{"formula": "orthorhombic YCoAl4", "sg": "Cmcm", "xc": "r²SCAN", "formation enthalpy [eV per atom]": -0.5}
{"formula": "tetragonal La4BiSe3", "sg": "I4/mmm", "xc": "r2SCAN+rVV10", "formation enthalpy [eV per atom]": -2.0}
{"formula": "monoclinic FrRbSnO3", "sg": "C2/c", "xc": "r²SCAN", "formation enthalpy [eV per atom]": -1.7}
{"formula": "Co6Ge2P", "sg": "P-62m", "xc": "r²SCAN", "formation enthalpy [eV per atom]": -0.1}